First-principles data

a-SiO2 with OH:Si = 1:6 (Si36O75H6 cell), one Kr atom, most stable site in a single supercell, center 3.53 Å from the nearest unperturbed host atom, shortest guest–host distance d(Kr–O) = 3.55 Å, static | r2SCAN+rVV10 (remark: the glass is a bond-switching model) | Bader charge on Kr 0.01 e | largest single-atom displacement of the glass network 0.03 Å | strain energy of the glass network 0.00 eV
amorphous SiBCN with 8% H (modelled as Si28B24N54C8H10), one Kr atom, at one cell's lowest site, centred 2.6 Å from the nearest atom of the undisturbed glass, closest contact Kr to H 2.64 Å, at rest | r2SCAN+rVV10 (remark: the glass is a bond-switching model) | Bader charge on Kr 0.00 e | largest single-atom displacement of the glass network 0.09 Å | strain energy of the glass network 0.04 eV